Computed values

With r²SCAN on HSE06 geometries, we obtain for the Li-Li pair (LiMg–LiMg) in MgO (charge 0, spin 1, about D2h symmetry, nucleus: Mg with 6 O at 2.04 to 2.12 Å, 2.1 Å from the atom with the most spin, mean of 4 alike) (remark: HSE06, which gave the structure, may spread the hole too far) an e²qQ/h for ²⁵Mg of 0.41 MHz and a net spin within the atom's Voronoi cell of -0.001 electrons.